r2SCAN meta-GGA predicts that the (11-20) surface of MoSiC2 (P3m1) (6.2 Å film) has a work function Φ of 4.60 eV.